Simulation summary

non-crystalline In-Zn oxide of metal composition In:Zn = 1:1, O atom (neighbours Zn at 1.96 Å (which has 4 O), In at 2.07 Å (5 O), In at 2.12 Å (5 O); 2.57 Å from the defect) at interstitial H (charge -1; as H on metal; nearest metals Zn at 1.7 Å, In at 1.8 Å, Zn at 2.7 Å, Zn at 2.8 Å and Zn at 2.8 Å) by HSE06 on r2SCAN geometries (remark: such values missed their lab check; a learned potential made the glass; usually not the lowest form at this charge) => C_Q (e²qQ/h) of ¹⁷O 6.18 MHz, EFG asymmetry parameter η 0.58
amorphous InGaZnO4 of low density (5.24 g/cm³), O atom (of a hydroxyl; neighbours In at 2.22 Å (which has 5 O), In at 2.23 Å (6 O), In at 2.41 Å (3 O); H at 0.972 Å; 0.97 Å from the defect) at interstitial H (charge -1; as a hydroxyl; nearest metals In at 2.5 Å, In at 2.7 Å, Zn at 2.8 Å, In at 2.8 Å and In at 3.1 Å) by r²SCAN (remark: such values missed their lab check; a learned potential made the glass; metals trap two of the electrons, and in HSE06 such forms are almost never as stable as charge +1; includes a lasting rearrangement of the glass) => C_Q (e²qQ/h) of ¹⁷O -6.17 MHz, EFG asymmetry parameter η 0.17
non-crystalline In-Ga oxide of metal composition In:Ga = 1:2, O atom (bonded to 2 In and 1 Ga; 2.76 Å from the defect) at an O vacancy holding two H (charge 0; as two H on metals; the missing O was bonded to 1 In and 2 Ga; nearest metals Ga at 1.9 Å, In at 2.4 Å, In at 3.1 Å, Ga at 3.3 Å and Ga at 3.4 Å) by LAK on r2SCAN geometries (remark: such values missed their lab check; a learned potential made the glass; includes a lasting rearrangement of the glass) => C_Q (e²qQ/h) of ¹⁷O 6.01 MHz
In-Ga-Zn oxide (amorphous, 1:1:4 metal atomic ratio), O atom (bonded to 1 Ga and 3 Zn; 3.04 Å from the defect) at an O vacancy (charge 0; the missing O was bonded to 1 Ga and 3 Zn; nearest metals Zn at 1.5 Å, Ga at 1.6 Å, Zn at 2.2 Å, Zn at 2.6 Å and Zn at 2.8 Å) by HSE06 on r2SCAN geometries (remark: such values missed their lab check; a learned potential made the glass; includes a lasting rearrangement of the glass) => C_Q (e²qQ/h) of ¹⁷O -2.59 MHz
In-Ga-Zn oxide (amorphous, 1:1:2 metal atomic ratio), O atom (bonded to 2 Ga and 1 Zn; 2.93 Å from the defect) at an O vacancy (charge 0; the missing O was bonded to 2 Ga and 1 Zn; nearest metals Ga at 1.5 Å, Ga at 1.8 Å, Ga at 3.2 Å, Zn at 3.3 Å and Zn at 3.4 Å) by r²SCAN (remark: such values missed their lab check; a learned potential made the glass; includes a lasting rearrangement of the glass) => C_Q (e²qQ/h) of ¹⁷O -5.80 MHz, EFG asymmetry parameter η 0.81
non-crystalline In-Ga oxide of metal composition In:Ga = 1:1, O atom (bonded to 2 In and 1 Ga; 3.29 Å from the defect) at interstitial H (charge -1; as a hydroxyl; nearest metals Ga at 2.5 Å, In at 2.6 Å, In at 2.8 Å, In at 2.9 Å and In at 3.0 Å) by r²SCAN (remark: such values missed their lab check; a learned potential made the glass; metals trap two of the electrons, and in HSE06 such forms are almost never as stable as charge +1; includes a lasting rearrangement of the glass) => C_Q (e²qQ/h) of ¹⁷O 4.46 MHz, EFG asymmetry parameter η 0.30
In-Ga-Zn oxide (amorphous, 2:2:1 metal atomic ratio), O atom (bonded to 2 In and 1 Ga; to 2 In and 2 Ga without the defect; 2.91 Å from the defect) at interstitial H (charge -1; as a hydroxyl; nearest metals In at 2.6 Å, Ga at 2.7 Å, In at 2.8 Å, In at 2.9 Å and In at 2.9 Å) by r²SCAN (remark: such values missed their lab check; a learned potential made the glass; the structure isn't a minimum in HSE06; metals trap two of the electrons, and in HSE06 such forms are almost never as stable as charge +1; includes a lasting rearrangement of the glass; the sign means little, as η is near 1) => C_Q (e²qQ/h) of ¹⁷O 5.14 MHz, EFG asymmetry parameter η 0.90
amorphous In-Ga-Zn oxide (In:Ga:Zn = 1:3:2), O atom (bonded to 2 Ga and 1 Zn; 3.96 Å from the defect) at an O vacancy (charge +2; the missing O was bonded to 1 In, 1 Ga and 2 Zn; nearest metals In at 2.4 Å, Zn at 2.5 Å, Zn at 2.8 Å, Ga at 3.0 Å and Ga at 3.3 Å) by r²SCAN (remark: such values missed their lab check; a learned potential made the glass) => C_Q (e²qQ/h) of ¹⁷O 5.96 MHz, EFG asymmetry parameter η 0.54
In-Ga-Zn oxide (amorphous, 10:1:1 metal atomic ratio), O atom (bonded to 3 In and 1 Ga; 3.84 Å from the defect) at interstitial H (charge -1; as a hydroxyl; nearest metals In at 2.6 Å, In at 2.6 Å, In at 2.6 Å, In at 2.7 Å and In at 3.4 Å) by HSE06 on r2SCAN geometries (remark: such values missed their lab check; a learned potential made the glass; it may ionize in a larger cell; metals trap two of the electrons, and in HSE06 such forms are almost never as stable as charge +1) => C_Q (e²qQ/h) of ¹⁷O 2.46 MHz
amorphous In-Ga-Zn oxide (In:Ga:Zn = 4:1:1), O atom (bonded to 3 In at 2.06 to 2.11 Å), defect-free, quenched sample 1 by r²SCAN (remark: such values missed their lab check; a learned potential made the glass) => C_Q (e²qQ/h) of ¹⁷O 4.76 MHz, EFG asymmetry parameter η 0.34
In-Ga-Zn oxide (amorphous, 3:1:2 metal atomic ratio), O atom (bonded to 1 In, 1 Ga and 2 Zn; 2.85 Å from the defect) at interstitial H (charge -1; as a hydroxyl; nearest metals Zn at 2.3 Å, Ga at 2.4 Å, Zn at 2.7 Å, In at 2.8 Å and Ga at 2.8 Å) by r²SCAN (remark: such values missed their lab check; a learned potential made the glass; it may ionize in a larger cell; metals trap two of the electrons, and in HSE06 such forms are almost never as stable as charge +1; includes a lasting rearrangement of the glass) => C_Q (e²qQ/h) of ¹⁷O -2.04 MHz, EFG asymmetry parameter η 0.36
In-Ga-Zn oxide (amorphous, 3:2:1 metal atomic ratio), O atom (bonded to 1 In and 2 Ga; 3.98 Å from the defect) at interstitial H (charge -1; as a hydroxyl; nearest metals Ga at 2.4 Å, In at 2.8 Å, In at 2.9 Å, In at 3.1 Å and Ga at 3.1 Å) by LAK on r2SCAN geometries (remark: such values missed their lab check; a learned potential made the glass; metals trap two of the electrons, and in HSE06 such forms are almost never as stable as charge +1; includes a lasting rearrangement of the glass) => C_Q (e²qQ/h) of ¹⁷O 5.83 MHz
In-Ga-Zn oxide (amorphous, 3:1:1 metal atomic ratio), O atom (bonded to 2 In and 2 Zn; 3.27 Å from the defect) at an O vacancy holding one H (charge -1; as H on metal; the missing O was bonded to 2 In and 1 Zn; nearest metals In at 1.6 Å, In at 2.1 Å, In at 2.2 Å, Zn at 2.6 Å and Zn at 3.1 Å) by LAK on r2SCAN geometries (remark: such values missed their lab check; a learned potential made the glass; it may ionize in a larger cell; metals trap two of the electrons, and in HSE06 such forms are almost never as stable as charge +1) => C_Q (e²qQ/h) of ¹⁷O -2.42 MHz
non-crystalline In-Ga oxide of metal composition In:Ga = 3:1, O atom (bonded to 2 In and 1 Ga; to 3 In and 1 Ga without the defect; 2.39 Å from the defect) at an O vacancy (charge 0; the missing O was bonded to 4 In; nearest metals In at 1.9 Å, In at 2.1 Å, In at 2.3 Å, In at 3.0 Å and Ga at 3.2 Å) by r²SCAN (remark: such values missed their lab check; a learned potential made the glass; it may ionize in a larger cell) => C_Q (e²qQ/h) of ¹⁷O 4.23 MHz, EFG asymmetry parameter η 0.25
amorphous In-Ga-Zn oxide (In:Ga:Zn = 1:3:6), O atom (bonded to 1 In and 2 Zn; 3.46 Å from the defect) at an O vacancy (charge 0; the missing O was bonded to 2 In, 1 Ga and 1 Zn; nearest metals Zn at 1.8 Å, In at 1.8 Å, Ga at 2.3 Å, In at 2.6 Å and Zn at 3.3 Å) by r²SCAN (remark: such values missed their lab check; a learned potential made the glass; it may ionize in a larger cell; the sign means little, as η is near 1) => C_Q (e²qQ/h) of ¹⁷O -4.98 MHz, EFG asymmetry parameter η 0.96
non-crystalline In-Zn oxide of metal composition In:Zn = 1:3, O atom (bonded to 1 In and 3 Zn at 1.93 to 2.12 Å), defect-free, quenched sample 4 by r²SCAN (remark: such values missed their lab check; a learned potential made the glass) => C_Q (e²qQ/h) of ¹⁷O -1.83 MHz, EFG asymmetry parameter η 0.73
non-crystalline In-Zn oxide of metal composition In:Zn = 1:5, O atom (bonded to 4 Zn; 3.15 Å from the defect) at interstitial H (charge +1; as a hydroxyl; nearest metals Zn at 2.4 Å, Zn at 2.4 Å, Zn at 2.4 Å, Zn at 2.5 Å and Zn at 2.5 Å) by LAK on r2SCAN geometries (remark: such values missed their lab check; a learned potential made the glass) => C_Q (e²qQ/h) of ¹⁷O 2.52 MHz
amorphous Ga2O3, O atom (bonded to 3 Ga at 1.86 to 1.97 Å), defect-free, quenched sample 2 by LAK on r2SCAN geometries (remark: such values missed their lab check; a learned potential made the glass) => C_Q (e²qQ/h) of ¹⁷O 5.75 MHz